First-principles data

Calculations on β1-Mg<sub>3</sub>In (at the r2SCAN equilibrium geometry) with r2SCAN + Boltzmann transport with a constant mean free path (remark: this method missed its lab check; the bands' parts of the mean Hall coefficient nearly cancel, so unequal scattering could change even its sign) yield an apparent carrier density from the size of the mean Hall coefficient at 295 K of 21.8 ×10²² cm⁻³ and a Hall mobility at 295 K per nm of mean free path of 0.223 cm²/(V s).